Calculated properties

Within r²SCAN, the Σ17(410) Cu GB with S_Cu at the tight site is found to have a segregation energy normalised per defect of -0.97 eV, a grain-boundary energy γGB of 0.39 J/m2, a grain boundary excess volume of 0.839 angstrom and an area-specific resistance (ASR) of 0.634 fΩ m².
Within PET-MAD (a learned potential), Ge migration along Si³⁺–O–Si⁴⁺ at the Si(110)/SiO₂ interface (model D, across bridge 28, Si–O–Si angle 158°) is found to have an energy after the jump minus energy before of -0.05 eV.
oxygen adsorbed on -2%-strained Nb(110) with a subsurface Rh layer was studied in r2SCAN (VASP), where its adsorption energy E_ads of O at 1/4 monolayer equals -5.35 eV and its differential adsorption energy of oxygen on going from 1/4 to 1/2 monolayer equals -4.82 eV.
Within r²SCAN, a Σ3(112) CSL boundary in Ir hosting sulfur in interstitial void no. 1 is found to have a segregation energy normalised per defect of -0.95 eV, a grain-boundary energy γGB of 0.1 J/m2, a grain boundary excess volume of 0.875 angstrom and an area-specific resistance (ASR) of 0.846 fΩ m².
HF attack on (HO)₃Si–OSiH₃ was studied in CCSD(T) at the basis limit, where its activation energy Ea equals 0.758 eV and its energy of products relative to reactants equals -0.162 eV.
Within r²SCAN, the Se-doped a-Ti₀.₅₀Si₀.₅₀/Si contact (wide sample 4, dopant on Si site 1 in the film, next to 2 Ti + 4 Si) is found to have a ΔV (doped − undoped) of 5.70 Å³, a residual energy E_res after removing the dopant of -0.020 eV and a residual volume change after dopant removal (absolute value) of 2.1 Å³.
the insertion of Al(OH) into the H₃Si–F bond was studied in MP2 (Psi4, basis: jun-cc-pV(Q+d)Z), where its complex binding energy equals 8.41 kJ/mol.
Within r2SCAN (VASP, on a learned potential's structure, coarse mesh, spin orbit: True), a Σ3(112) grain boundary in W with H at interstitial site 3 and substitutional P at the tight site is found to have a segregation energy normalised per defect of -0.52 eV and a grain-boundary energy γGB of -0.55 J/m2.